DFT results

compound	symmetry	system	method	remark	isotropic part of the ¹¹⁵In hyperfine interaction [MHz]	anisotropic ¹¹⁵In hyperfine interaction constant b (A∥ = a + 2b) [MHz]
bixbyite In2O3	Ia-3	Au on In's site, charge +1, spin 1/2, on the In site with 6 O at a mean 2.18 Å, about Ci symmetry, nucleus: In with 6 O at 2.12 to 2.27 Å, 3.38 Å from the atom with the most spin, mean of 2 alike	DD-PBE0 on HSE06 geometries	this charge is never the stable one; the isotropic part lacks core polarization	-47.1	1.13